DFT results

When wurtzite Al0.75Sc0.25N with Ca on 4.17% of the cation sites and Si on 4.17% of the cation sites (stress-free, one quasi-random Al32Sc12Si2Ca2N48 cell, single domain) is calculated with r2SCAN+rVV10 (remark: this method missed its lab check), the piezoelectric constant d33 is 14.5 pm/V, the piezoelectric constant d31 is -5.5 pm/V, the piezoelectric constant d15 is -3.1 pm/V and the piezoelectric constant d33,f of a clamped film (along c) is 8.87 pm/V.